Computed values

r2SCAN gives an O atom (bonded to 1 In, 1 Ga and 1 Zn at 1.82 to 2.18 Å) in amorphous In-Ga-Zn oxide (In:Ga:Zn = 2:1:1) (defect-free, quenched sample 1) (remark: such values missed their lab check; a learned potential made the glass) a quadrupole coupling C_Q of ¹⁷O of 4.86 MHz and a field-gradient asymmetry η of 0.49.